Simulation summary

| crystal | case | method | remark | result |
|---|---|---|---|---|
| ionizing electron–Fe(OH)2 collision producing Fe(OH) + OH⁺ + 2e in the gas phase | - | r2SCAN-D4//ωB97X-D3(BJ) | not checked against measurements; a ground state's spin is unsure | minimum energy thermochemically required for the reaction at 0 K 17.51 eV |
| elementary step SiClOC(CH3)(CHC(CH3)(O))* → SiOC(CH3)(CHC(CH3)(O))* + Cl* over the Ni/Si-terminated NiSi(111) slab | - | RPBE//rev-vdW-DF2 | not checked against measurements; the surface itself rearranges | reaction energy relative to isolated adsorbed species, without coadsorbate interactions -0.69 eV |
| CH2CHCHCH2O(ads) → CH2CHCHCHO(ads) + H(ads) on the Ir(211) surface | - | harmonic transition-state theory on rev-vdW-DF2 | this method missed its lab check on barriers | log10(k_f/s⁻¹) at 200 °C 6.8; log10(k_f/s⁻¹) at 300 °C 7.9; log10(k_f/s⁻¹) at 400 °C 8.6; log₁₀(k_−1/s⁻¹), reverse step, per site with θ = 1 for each reacting adsorbate, T = 300 °C 0.6 |
| O-deficient, Mg-doped monoclinic Hf0.5Zr0.5O2 (P21/c), 3.12% of cation sites holding Mg and 1.56% of O sites empty for charge neutrality | coherent with the (001) plane of the polar phase at +2% biaxial strain, in its own most stable orientation, one SQS supercell (Zr16Hf15MgO63) | HSE06 on r2SCAN+rVV10 geometries | not checked against measurements | relative energy with respect to the ferroelectric Pca2_1 film -94.7 meV per formula unit |
| a free-standing (011) film of 4 cation layers cut from monoclinic (P21/c) HfO2 | bare | HSE06 on r2SCAN+rVV10 geometries | not checked against measurements; the k-mesh can miss a band edge | ionisation potential averaged over the two faces 7.16 eV; electron affinity E_vac − E_C (avg. of both sides) 1.69 eV; theoretical E_g (counting any surface states) 5.47 eV |
| otherwise H-covered 4H-SiC(0001) with bilayer steps | reaction Si2H6(g) → SiH3* + SiH3* (dissociative adsorption; SiH3 goes to the C atom and SiH3 to the Si atom) at an atom of a step's edge and a top atom bonded to it (bare C and bare Si), 2.62 nm² cell | r2SCAN+rVV10 | - | zero-point energy correction to the adsorption energy before reaction 0.05 eV; change in zero-point energy from the separated reactants to the product 0.12 eV |
| H-covered Si(001)-2×1, with one Ga atom just under the site | reaction H* + H* → H2(g) (recombinative desorption) at neighbouring atoms of two dimers in one row (Si-H and Si-H), 2.36 nm² cell | transition-state theory on HSE06-D3(BJ)//r2SCAN+rVV10 | r2SCAN+rVV10 missed its lab check on barriers; its electronic state is in doubt | log10[k(400 °C)/s⁻¹] -0.2; log10[k(600 °C)/s⁻¹] 2.8; log10[k(800 °C)/s⁻¹] 4.8; log10[k(1000 °C)/s⁻¹] 6.1 |
| breakup of the free negative ion InFBr⁻ into InBr⁻ and F fragments | - | ωB97M-V//ωB97X-D3(BJ) | not checked against measurements | ΔE_diss(0 K) 5.49 eV |
| gas-phase dissociation SnCl2(PMe3)⁺ → SnCl(PMe3)⁺ + Cl | - | ωB97M-V//ωB97X-D3(BJ) | not checked against measurements | ΔE_diss(0 K) 2.02 eV |
| Mg solute at the CSL-matched Cu(111)‖Ti(0001) interface | 0.66 nm² of interface per solute atom, supercell with 4:3 surface cells, rotation angle 30°, in-plane strains in Ti of -0.6% and -0.6% | r2SCAN | not checked against measurements; an idealized interface, with no sites tried inside the Ti | lowest segregation energy, referenced to a substitutional site in bulk Cu (negative values favour segregation) 0.00 eV |
| amorphous Ga-Zn-O with Ga:Zn = 1:2 | Zn atom (neighbours O at 1.87, 1.94 and 1.95 Å; nearest metal Ga at 2.74 Å; 2.77 Å from the defect) at interstitial H (charge 0; as a hydroxyl; nearest metals Ga at 2.4 Å, Zn at 2.5 Å, Ga at 2.6 Å, Zn at 2.7 Å and Zn at 2.8 Å) | HSE06 on r2SCAN geometries | not checked against measurements; a learned potential made the glass; the isotropic part lacks core polarization; this form is never the stable one in HSE06 | isotropic HFCC of ⁶⁷Zn 80.3 MHz; smallest-magnitude ⁶⁷Zn A-tensor principal component 70.7 MHz; intermediate-magnitude ⁶⁷Zn A-tensor principal component 75.4 MHz; principal ⁶⁷Zn hyperfine coupling constant of largest magnitude 94.7 MHz |
| antipolar orthorhombic (Pbca) Hf0.5Zr0.5O2 with Si on 6.25% of the cation sites | clamped to the polar phase's (001) plane at +3% biaxial strain, in its own lowest orientation, one quasi-random Hf15Zr15Si2O64 cell | LDA | not checked against measurements | energy with respect to the monoclinic-phase film 113.9 meV per formula unit |
| RuH(PF2)(PF3) on Ru(0001) | - | rev-vdW-DF2 | - | net adsorbate charge (Bader partitioning of the electron density) -0.34 e; adsorption-induced work function change at a coverage of one adsorbate per 1.02 nm² 0.35 eV; highest-frequency harmonic mode of the adsorbate 1365 1/cm |
| amorphous In-Ga-Zn-O (In:Ga:Zn = 1:1:4) | O atom (bonded to 4 Zn; 3.14 Å from the defect) at an O vacancy holding one H (charge -1; as H on metal; the missing O was bonded to 4 Zn; nearest metals Zn at 1.5 Å, Zn at 1.7 Å, In at 2.1 Å, Zn at 2.7 Å and Zn at 3.3 Å) | LAK on r2SCAN geometries | such values missed their lab check; a learned potential made the glass; it may ionize in a larger cell; metals trap two of the electrons, and in HSE06 such forms are almost never as stable as charge +1 | ¹⁷O quadrupole coupling constant (C_Q) -2.12 MHz |
| intermediate of the gas-phase ligand exchange Ti(N(CH3)2)4 + AlH3 → TiH(N(CH3)2)3 + AlH2(N(CH3)2) | in the singlet state, with the new bonds and those yet to be cleaved | ωB97M-V//ωB97X-D3(BJ) | not checked against measurements | H(298 K) − ΣH(free reactants, 298 K) -137.1 kJ mol⁻¹ |
| amorphous In-Ga-Zn-O (In:Ga:Zn = 1:3:2) | O atom (bonded to 1 Ga and 2 Zn at 1.80 to 1.97 Å), quenched structure 2, no defects | r2SCAN with semicore states | such values missed their lab check; a learned potential made the glass; the sign means little, as η is near 1 | ¹⁷O quadrupole coupling constant (C_Q) -4.24 MHz |